First-principles data

DFT (r2SCAN) predicts that PbSc$_2$ [P4/nmm] has an energy above competing phases of 10 meV/atom and a states at Fermi level of 0.51 per eV per atom.
DFT (r2SCAN) predicts that Ni$_9$Fe$_3$Li$_2$Si$_4$P$_3$ [P$\bar{6}$] has an energy above competing phases of 28 meV/atom and a states at Fermi level of 0.35 per eV per atom.
r²SCAN+U gives Fe$_2$MnCoO$_6$ [R3] an energy above competing phases of 47 meV/atom.
r²SCAN+rVV10 predicts that AlInTe$_3$ [Cc] has an energy above competing phases of -3 meV/atom.
DFT (r2SCAN) gives MnTcF6 [P42nm] an energy above competing phases of 39 meV/atom.
r²SCANh predicts that LaBiO2Cl2 [Pmma] has an energy above competing phases of -15 meV/atom.
DFT (r2SCAN) gives KCoH8 [I-4m2] an energy above competing phases of 81 meV/atom.
r²SCAN+U predicts that NiNaF$_4$ [C2] has an energy above competing phases of 28 meV/atom.
r²SCAN+rVV10 gives RhOF [Pmmn] an energy above competing phases of 64 meV/atom.
r²SCAN+rVV10 gives Sc$_2$HgLi$_2$Te$_5$ [R3m] an energy above competing phases of 40 meV/atom.
r²SCAN+rVV10 gives rock-salt CdSe an energy above competing phases of 58 meV/atom.
r²SCAN+U predicts that MnNi$_3$Na$_3$O$_8$ [C2/m] has an energy above competing phases of 10 meV/atom and a states at Fermi level of 0.27 per eV per atom.